1. aqueous-phase hydrolysis of the Si-O linkage by H3O⁺ in the Si(OSiH3)(CH3)2-OSiH3 cluster representing a low-κ organosilicate dielectric, 3 extra explicit H2O, [etchant] = 1 M, associative pathway: LC-ωPBE-D3(BJ)/SMD//B3LYP-D4 (remark: this method missed its lab check; probably too high, as the hydronium must stay beside the bond) effective activation Gibbs energy at 25 °C (maximum rise above the lowest preceding minimum, reactants included) 88.2 kJ mol⁻¹, log10(k_Eyring/s⁻¹) per bond at 25 °C with 1 mol/L etchant -2.7
2. gaseous HCOF⁻, doublet, anion of: formyl fluoride: ωB97X-D3(BJ) (remark: the ion is at best metastable) harmonic vibrational frequency of mode 1 of 6 (ascending order) 460 cm⁻¹, harmonic vibrational frequency of mode 2 of 6 (ascending order) 667 cm⁻¹, harmonic vibrational frequency of mode 3 of 6 (ascending order) 1016 cm⁻¹, harmonic vibrational frequency of mode 4 of 6 (ascending order) 1243 cm⁻¹, harmonic vibrational frequency of mode 5 of 6 (ascending order) 1531 cm⁻¹, harmonic vibrational frequency of mode 6 of 6 (ascending order) 2722 cm⁻¹
3. SiH4 adsorbed on GaN(0001), with H on three in four of the top Ga atoms, coverage 0.95 per nm², intact: RPBE-D3//r2SCAN+rVV10 (remark: not checked against measurements; the slab has an unscreened polarization field) adsorption energy (negative if bound) -0.51 eV
4. O-vacancy defect near the interface between SiO2 and Si(001), 0.0 Å into the Si from interface 1, total charge +1, reaction: Si-H-Si → Si-Si + H on a nearby anion: r²SCAN (remark: one path at one site in one model; not checked against measurements) ΔE = E_final − E_initial 0.42 eV
5. CH3N(C)CHCH adsorbed on Al/Co-terminated CoAl(110): rev-vdW-DF2 (remark: this method missed its lab check; the program warned about an electronic state) energy of formation from CH4(g), NH3(g) and H2(g) 3.74 eV
6. the aqueous cleavage of the Si-Si bond of Si(OH)3-SiH3 (a cluster model of silicon) by H3PO4, 3 further explicit waters, etchant at 1 mol/L, associative path: PBE0-D3(BJ)/SMD//B3LYP-D4 (remark: this method missed its lab check; the change with temperature is unreliable) log10(k_Eyring/s⁻¹) per bond at 80 °C with 1 mol/L etchant -2.8, log10(k_Eyring/s⁻¹) per bond at 160 °C with 1 mol/L etchant -1.9
7. amorphous multicomponent oxide with In, Ga and Zn cations in a mole ratio of 1:3:6, O atom (bonded to 1 In and 2 Ga; 2.81 Å from the defect) at interstitial H (charge -1; as a hydroxyl; nearest metals Zn at 2.4 Å, Zn at 2.4 Å, Zn at 2.6 Å, Ga at 2.7 Å and Ga at 2.8 Å): LAK on r2SCAN geometries (remark: such values missed their lab check; a learned potential made the glass; metals trap two of the electrons, and in HSE06 such forms are almost never as stable as charge +1; includes a lasting rearrangement of the glass) ¹⁷O quadrupolar coupling constant C_Q 5.16 MHz
8. amorphous Al2O3 surface bearing 7.2 OH groups per nm², reaction O-H* + Mo(NtBu)2(NMe2)2 → O-Mo(NtBu)(NHtBu)(NMe2)2* (Mo(NtBu)2(NMe2)2 = bis(tert-butylimido)bis(dimethylamido)molybdenum), at a gas pressure of 10 Pa, in a 2.22 nm² simulation cell: transition-state theory on HSE06-D3(BJ)//r2SCAN+rVV10 (remark: r2SCAN+rVV10 missed its lab check on sticking probabilities; a lower path may exist; a proton moves first, over the path's highest saddle; includes a surface proton's move; one patch of a glass that a learned potential made; the product can fall back, so it assumes a further step that takes 1 s; the product is barely a minimum; the slab has a lower form) common logarithm of the net per-site reaction rate in s⁻¹ at 150 °C, competition from other reactions ignored -1.1, common logarithm of the net per-site reaction rate in s⁻¹ at 250 °C, competition from other reactions ignored -4.7, common logarithm of the net per-site reaction rate in s⁻¹ at 350 °C, competition from other reactions ignored -7.2, common logarithm of the net per-site reaction rate in s⁻¹ at 450 °C, competition from other reactions ignored -9.1
9. step with initial state CH* and final state C* + H* on Cu (111): rev-vdW-DF2 C-H separation at the saddle point for the dissociating bond 1.82 Å, modulus of the imaginary harmonic frequency of the transition structure on a rigid slab 861 cm⁻¹, Bader charge on the adsorbate in the transition state (net) -0.68 e, zero-point energy contribution to the forward activation barrier -0.14 eV
10. gallium zinc oxide (amorphous, 1 Ga per 5 Zn), O atom (bonded to 1 Ga and 2 Zn; 2.83 Å from the defect) at interstitial H (charge -1; as H on metal; nearest metals Zn at 1.7 Å, Zn at 1.8 Å, Zn at 2.6 Å, Zn at 3.3 Å and Zn at 3.3 Å): HSE06 on r2SCAN geometries (remark: such values missed their lab check; a learned potential made the glass; usually not the lowest form at this charge) ¹⁷O quadrupolar coupling constant C_Q -4.76 MHz
11. gas-phase dissociative ionization e⁻ + Rh(acac)(C4H6) → Rh(C4H6)⁺ + acac + 2 e⁻, acac: acetylacetonato, ligand: butadiene: ωB97M-V//ωB97X-D3(BJ) (remark: not checked against measurements) 0 K thermochemical limit for the reaction 10.45 eV
12. electron-induced loss of a singly charged bromine cation from gas-phase AuBr3 leaving neutral AuBr2 and 2 free electrons: PBE0-D3(BJ)//ωB97X-D3(BJ) (remark: not checked against measurements; includes a large, rough spin-orbit shift) 0 K thermochemical limit for the reaction 12.64 eV
13. aqueous [Mn(NH3)3(H2O)3]³⁺, octahedral, quintet: ωB97M-V/SMD//B3LYP-D4 with 12 explicit outer waters intrinsic atomic orbital charge summed over the explicit outer waters 0.57 e
14. isolated F adatom on Co(0001): RPBE closest Co separation at the energetically most favourable adsorption site 2.10 Å, height above the topmost atom of the clean surface at the most stable adsorption site 1.52 Å, Bader charge at the preferred adsorption site -0.70 e, abs(ms) of the adatom from Hirshfeld partitioning, lowest-energy adsorption site 0.11 Bohr magnetons, hcp-site energy referenced to the fcc site -0.091 eV
15. transition state of the gas-phase protolysis Al(CH3CH(CH3)O)(CH3)2 + HCl → Al(CH3CH(CH3)O)(CH3)Cl + CH4, singlet reaction channel: ωB97X-D3(BJ) magnitude of ν_imag 639 cm⁻¹, total Hirshfeld charge of the reactant 1 fragment -0.04 e
16. (110) surface of Rh: RPBE work function 4.50 eV
17. ScAl2 (Fd-3m), random distribution of Sc on the Al sublattice, c = 5.9/100 per lattice site, or 9% relative to Al sites only: LDA on PBEsol geometries DOS at EF 0.73 states/(eV atom)
18. gas-phase dissociative electron attachment e⁻ + HfMe(OMe) → HfMe⁻ + OCH3: CCSD(T)//ωB97X-D3(BJ) (remark: not checked against measurements) 0 K thermochemical limit for the reaction 5.17 eV
19. MoOBr4 adsorbed on Mo(321): detailed balance with unit sticking on r2SCAN+rVV10//rev-vdW-DF2 (remark: the same calculation in rev-vdW-DF2 missed its lab check on binding energies; some starts fell apart, so it may be short-lived) log10(k_des/s⁻¹) at 200 °C -60.0, log10(k_des/s⁻¹) at 300 °C -46.5, log10(k_des/s⁻¹) at 400 °C -37.1
20. polar orthorhombic (Pca21) HfO2 with Zr on 50% of the cation sites, stress-free, one quasi-random Hf16Zr16O64 cell, uniform polarization reversal with the polar and spacer layers swapping roles: HSE06 on r2SCAN+rVV10 geometries (remark: another path to the same state is lower) calculated bandgap (at the transition state) 6.38 eV
21. 4H-SiC (P6_3mc), P_C–O_i complex, lowest-energy structure taken separately for each charge: HSE (remark: not checked against measurements) change in defect formation energy at -1.5% volumetric strain under hydrostatic deformation, charge state -1, Fermi level at the VBM 481 meV, change in defect formation energy at +1.5% volumetric strain under hydrostatic deformation, charge state -1, Fermi level at the VBM -468 meV, ΔE_form (-2% biaxial strain, (001) plane, q = -1, EF at VBM) 1044 meV, ΔE_form (+2% biaxial strain, (001) plane, q = -1, EF at VBM) -1195 meV, ΔE_form (-1% strain, uniaxial stress ∥ [100], q = -1, EF at VBM, most stable orientation) 143 meV, ΔE_form (+1% strain, uniaxial stress ∥ [100], q = -1, EF at VBM, most stable orientation) -261 meV
22. bare Ir(111), C atom (in C2H5; bonded to 2 H and C, and to Ir of the surface; one of 2 alike) of the adsorbed product of the step ZnEt* → Zn* + Et* (earlier: ZnEt2 dissociates at its bond to Et), coverage 0.98 per nm²: r2SCAN+rVV10 (remark: the product may have lower forms) carbon–hydrogen bond length 1.09 Å, C-C bond distance 1.51 Å, C–Ir bond length to the surface 2.12 Å, vertical distance above the highest heavy atom of the adsorbate-free surface 2.3 Å
23. a-Si3N4 with 4.3 NH2/nm² and 4.3 NH/nm², reaction [C4H10N]H* + HfCp(NMe2)3 → [C4H10N]Hf(C5H5)(NMe2)2* + HNMe2 (HfCp(NMe2)3 = (cyclopentadienyl)tris(dimethylamido)hafnium) at a full inhibitor layer of butylamine (bound by BuNH2 → C4H11N*; 1.7 per nm²), less one molecule per cell,, at a gas pressure of 10 Pa, in a 1.16 nm² simulation cell: transition-state theory on HSE06-D3(BJ)//r2SCAN+rVV10 (remark: not checked against measurements; its edge-sharing tetrahedra may be unusually reactive; one patch of a glass that a learned potential made; the slab has a lower form; with estimated vibrations) common logarithm of the net per-site reaction rate in s⁻¹ at 150 °C, competition from other reactions ignored 2.6, common logarithm of the net per-site reaction rate in s⁻¹ at 250 °C, competition from other reactions ignored 1.5, common logarithm of the net per-site reaction rate in s⁻¹ at 350 °C, competition from other reactions ignored 0.7
24. dissociative electron capture by Os(OH)2 in the gas phase giving Os(OH) + OH⁻: B2GP-PLYP-D3(BJ)//ωB97X-D3(BJ) (remark: not checked against measurements; a ground state's spin is unsure) 0 K thermochemical limit for the reaction 2.57 eV